Computed values

| crystal | space group | system | theory | remark | result |
|---|---|---|---|---|---|
| clean TiN(100) | - | ordered monolayer of the sulfonic acid C8H18O3S (R-SO3H → RSO3* + ½ H2, R = octyl) | r2SCAN+rVV10 on rev-vdW-DF2 geometries | not checked against measurements; a small difference, which magnifies errors | incremental reaction energy per added molecule (3.20 → 3.74 nm⁻², negative if exothermic) -3.2 eV; incremental reaction energy per added molecule (3.74 → 4.48 nm⁻², negative if exothermic) -3.7 eV |
| dissociation of adsorbed Si₃H₈ into adsorbed SiH₃SiH₂ and SiH₃ on the Si-terminated (112) surface of tetragonal MoSi₂ carrying 9.7 CO per nm² | - | cell cross-section 1.24 nm^2 | optB88-vdW//rev-vdW-DF2 | the same calculation in rev-vdW-DF2 missed its lab check on clean surfaces' barriers; the surface itself rearranges; the layer rearranges into a lower form than its reference; the layer has a lower arrangement that the search missed; counts from the reactant's rearranged layer; may include a further rebuilding of the surface; only an estimate, as no saddle converged | activation energy (Ea) relative to the adsorbed reactant state 2.90 eV |
| bare Ir(111) surface | - | ordered monolayer of the carboxylic acid C7HF5O2 (R-COOH → RCOO* + ½ H2, R = pentafluorophenyl), Γ = 3.14 molecules nm⁻², 2/cell | rev-vdW-DF2 | this kind of calculation missed its lab check; such changes were mostly too negative | work function change upon coating -0.35 eV |
| InAlP2 (P-4m2) with Cd on 12.5% of the Al sites (1.4×10²¹ cm⁻³) | - | ordered alloy, periodic array of neutral dopants, at the undoped r2SCAN lattice, no spin-orbit coupling | TASK on r2SCAN geometries | the same calculation in HSE06 missed its lab check | m_opt (pristine host, rigid-band model, equal hole density) 0.676 m_e; unscreened plasma energy Ep for an equal density of holes in the frozen band structure of the undoped crystal 1.67 eV |
| wurtzite zinc monoxide | - | Ag-Li pair (Ag_{Zn}–Liᵢ), charge 0, Cs symmetry, local vibrational mode: the 5th highest of 6, mostly of atoms other than the defect's Li, in a phonon gap | DFT (r2SCAN) | its lab check passed, but had no case like this | harmonic vibrational frequency 317 cm⁻¹; harmonic wavenumber after ¹⁶O → ¹⁸O isotopic substitution of one oxygen atom 1.83 Å from the defect's lithium 308 cm⁻¹ |
| monoclinic hafnium(IV) oxide | P2₁/c, no. 14 | Sn-W pair (Sn_{Hf}–W_{Hf}), charge 0, spin 1, about C1 symmetry, nucleus: Hf with 7 O at 2.05 to 2.24 Å, 3.56 Å from the atom with the most spin, mean of 2 alike | PBEsol on HSE06 geometries | - | Voronoi atomic spin population ρ 0.006 electrons |
| SiH₃CH₃(ads) → SiH₂CH₃(ads) + H(ads) on CoSi₂(111) (Si termination, Cl precoverage 9.9 nm⁻²) | - | cell cross-section 1.12 nm^2 | harmonic transition-state theory on r2SCAN+rVV10//rev-vdW-DF2 | the same calculation in rev-vdW-DF2 missed its lab check on clean surfaces' barriers; the layer has a lower arrangement that the search missed; the surface itself rearranges; the layer rearranges into a higher form than its reference, and a lower one may exist; may include a further rebuilding of the surface | log10(reaction probability per collision from the gas) at 300 °C, site blocking by the layer ignored -22.0 |
| Si(100)-(2×1), with one OH and one H on each dimer, and every OH on the same side of the row | - | N atom (in a molecule with no bond to the surface; bonded to 2 C and Hf; one of 3 alike) of intact adsorbed HfCp(NMe2)3, coverage 0.85 per nm² | r2SCAN on r2SCAN+rVV10 geometries | the surface is metastable, as it has a lower form | Q_Bader of N (ground state) -1.29 e; q_Bader(N) with the core hole (hole charge included) -1.20 e; number of electrons gained by the adsorbate on core-hole formation from Bader analysis, which overestimates the charge transfer 0.08; range of initial-state N 1s core-level shifts among like atoms (max − min) 0.28 eV |
| non-crystalline In–Ga–Zn oxide with [In]:[Ga]:[Zn] = 3:1:1 | - | O atom (bonded to 3 In and 1 Ga; 2.69 Å from the defect) at an O vacancy with one H 2.2 Å away (charge -1; as H on metal; the missing O was bonded to 4 In; the metals nearest to the vacant site are In at 1.8 Å, In at 2.0 Å, In at 2.4 Å, In at 2.6 Å and In at 3.7 Å) | DFT (r2SCAN) | such values missed their lab check; a learned potential made the glass; it may ionize in a larger cell; metals trap two of the electrons, and in HSE06 such forms are almost never as stable as charge +1 | ¹⁷O C_Q -3.33 MHz; EFG asymmetry parameter η 0.64 |
| monoclinic zirconium(IV) oxide | - | vanadium at the Zr position, charge -2, spin 3/2, about C1 symmetry, nucleus: O with 2 Zr at 1.99 to 2.08 Å and 1 V at 2.17 Å, 2.17 Å from the atom with the most spin | hybrid DFT (HSE06) | - | ¹⁷O A-tensor eigenvalue of smallest magnitude 2.57 MHz; ¹⁷O A-tensor eigenvalue of intermediate magnitude 2.92 MHz; principal component of A(¹⁷O) with the largest absolute value 3.12 MHz; core contribution to the ¹⁷O Fermi contact term -0.15 MHz |
| aqueous [TeO₂F₂(OH)₂]²⁻ + 2 H⁺ + 2 e⁻ → [TeO₂F₂]²⁻ + 2 H₂O | - | - | ωB97M-V/SMD//B3LYP-D4 with 12 explicit outer waters plus a DLPNO-CCSD(T) correction found without them | the method's mean absolute error on like measurements is 0.08 V | E⁰ vs. standard hydrogen electrode 1.08 V |
| alpha-gallium mononitride | - | Ca-In pair (Ca_{Ga}–In_{Ga}), charge 0, spin 1/2, about C1 symmetry, nucleus: N with 4 Ga at 1.92 to 1.96 Å, 2.88 Å from the atom with the most spin | r2SCAN on HSE06 geometries | in a test radical the isotropic part was over 25% off the all-electron value | ¹⁴N Fermi contact hyperfine constant 4.83 MHz; dipolar hyperfine coupling T of ¹⁴N (A∥ = A_iso + 2T) 3.78 MHz |
| the aqueous cleavage of the Si-C bond of SiF3-CH2CH2SiH3 (a cluster model of SiC or SiCO) by acid hydrolysis with H3O⁺ | - | 3 further explicit waters, etchant at 1 mol/L, associative path | B3LYP-D4/C-PCM | this method missed its lab check; probably too high, as the hydronium must stay beside the bond | rise in G at 25 °C evaluated between the same two points as the ωB97M-V barrier 188.9 kJ/mol |
| the reaction CoCp(CO)* → Co(Cp)* + CO* on Co(0001) | - | - | rev-vdW-DF2 | this method missed its lab check | activation energy (Ea) relative to the adsorbed reactant state 0.35 eV |
| chlorine-passivated Si₀.₅Ge₀.₅(100)-2×1 surface with a single Cl bonded to every dimer atom | - | etch step (*Ge)GeCl3 + *Si-Cl → *Ge-*Si + GeCl4(g), where the two that stay were already bonded before the step (GeCl4 leaving, with a neighbour's Cl; once the site has reacted with 2 HCl), Ge site with initial bond lengths Ge–Cl 2.15, 2.15, 2.16 Å and Ge–Ge 2.49 Å, 2.49 Å bond cleaved, 1.22 nm² cell | r2SCAN+rVV10 | includes the strain of a crowded layer; its k-points omit Γ, so the gap may be too wide; may include the relief of strain in an etched pit; one random arrangement of the alloy | calculated electronic gap of the thin product slab (surface states included, no gas-phase products present) 0.88 eV |
| monoclinic ZrO₂ (P21/c) alloyed with Y and W at 6.25% and 3.12% of the metal sites, respectively | - | cell and ions relaxed to zero stress, single Zr₂₉Y₂WO₆₄ SQS cell | r2SCAN+rVV10 | - | mean static dielectric constant at fixed strain 20.3; lowest eigenvalue of the clamped static dielectric tensor 16.3; intermediate principal low-frequency dielectric constant at constant strain, ionic plus electronic 21.4; largest principal static εr at constant strain 23.2 |
| tetragonal titanium trialuminide | I4/mmm, no. 139 | unsupported Ø 0.86 nm nanowire with [110] axial orientation, made, D0_22, 20-atom repeat unit (Al₁₅Ti₅), T = 300 K, axial transport | DFT (r2SCAN) | not checked against measurements; magnetic here, unlike the bulk, perhaps spuriously; a lower magnetic state may have been missed | ballistic Landauer conductance 2.55 G₀; G_ballistic/A 0.342 ×10¹⁵ S/m²; specific ballistic conductance (G/A) divided by its bulk value 0.693; (σ/τ)/(σ/τ)_bulk at equal constant τ 0.419; G↑/(G↑ + G↓) in the ballistic limit (↑ = majority spin) 49 % |
| a 6-atom Mn cluster on Pt(111) | - | lowest form found, unreacted with the surface | DFT-PBEsol | the same calculation in r2SCAN+rVV10 missed its lab check | island binding energy per atom with respect to well-separated adatoms (> 0 if bound) 0.00 eV; adatom detachment energy (one atom, final state an isolated adatom) 0.00 eV; cohesive energy per atom of the adsorbed cluster, including its bonding to the surface, vs. free atoms (positive = bound) 4.37 eV; energy to split into supported clusters of 4 and 2 atoms 0.14 eV; energy to split into supported clusters of 3 and 3 atoms 0.04 eV |
| O vacancy near the interface of HfO₂/SiO₂ on Si(001) | - | second SiO₂/HfO₂ interface (3), 0.8 Å into the amorphous SiO₂, mixed site with 2 Hf and 1 Si bonds | DFT (r2SCAN) | one site in one model; the defect moves or rebonds away from this site; not converged with the cell's size; the same calculation in HSE06 missed its lab check | U_eff = E(q+1) + E(q−1) − 2E(q) at q = +1 -1.32 eV |
| bixbyite diindium trioxide | - | Ca at the In position, 6-fold O-coordinated In site, mean distance 2.18 Å, total magnetic moment 1 μB for q = 0 and 0 μB for q = -1 | HISS | the same atoms are lower as another defect; such barriers missed their lab check, and real ones can be far lower | classical e⁻ capture barrier (CCD curve crossing, q_initial = 0) 0.16 eV |
| monoclinic gallium sesquioxide | - | C-vacancy pair (C_{O}–V_{O}), on O bonded to 3 Ga at 1.91 Å on average and O bonded to 4 Ga at 2.01 Å on average, magnetization 1 μB per cell at charge +1 and 0 μB per cell at charge 0, not the lowest-energy form at charge +1 | DD-r2SCAN | one charge is never the lowest (negative U) | (+/0) charge transition level above the VBM 3.17 eV; (+/0) charge transition level below the CBM 2.37 eV |
| a-InGaZnO₄ with 6.9 surface OH sites per nm² | - | band of the bend of OH bonded to two Zn (the lower in wavenumber of 2 such; one mode per cell) at the reacting site before the step O-H* + Si(OEt)4 → O-Si(OEt)3* + EtOH, supercell cross-section 1.2 nm² | r2SCAN+rVV10 | such values missed their lab check in r2SCAN+rVV10; one small patch, and a learned potential made the glass; less sure, as it couples to atoms that were held | harmonic frequency 534 cm⁻¹ |
| the reaction MoO2F2* + Si* → MoO2F* + SiF* on Mo(110) precovered with 10.7 Si per nm² | - | 1.12 nm² cell | rev-vdW-DF2 | this method missed its lab check on clean surfaces' barriers; the surface itself rearranges | transition-state destabilization relative to the clean surface, both energies referenced to the gas (positive = less stable) 2.32 eV |
| gas-phase reaction Mo(N(CH3)2)4 + cyclo[NHSiH2NHSiH2] → Mo(NHSiH2NHSiH2N(CH3)2)(N(CH3)2)3 | - | second reactant: a molecular model of a silazane ring of two Si; surface modeled: silicon nitride | r2SCAN-D4 on a saddle from the learned potential OrbMol-v2 | not checked against measurements; DFT didn't confirm this saddle; a structure keeps a stray imaginary mode | electronic energy of the transition state for step 2 of 2 on the singlet pathway relative to the separated reactants -46.0 kJ/mol |